Calculated properties

The reaction O-H* + BF3 → O-BF2* + HF (first ligand exchange) on α-cristobalite SiO2(101) with a single-silanol density of 4.9 nm⁻² (1.63 nm² cell) was studied in r2SCAN+rVV10, where its final-state B–O bond length (new bond) equals 1.34 angstrom.